First-principles data

crystal & symmetry & case & functional & frequency of the lowest Γ-point optical mode (negative values denote imaginary frequencies) [cm^-1] & average ε∞ \\
\hline
C4 Si3 Sn1 & P3m1 & +1.5% equibiaxial strain in (0001) & PBE & 115.2 & 7.882 \\